First-principles data

Compound	System	Functional	Remark	E<sub>max</sub>(proposed path) − E(adsorbed reactant) [eV]
the reaction TaCl5* → TaCl4* + Cl* on Al-terminated Al3Ta(110) precovered with 5.0 C2H5 per nm²	1.4 nm² cell	RPBE//rev-vdW-DF2	the layer rearranges into a higher form than its reference, and a lower one may exist; no saddle was found on the path; the reactant is unbound in this method, so this means little	1.12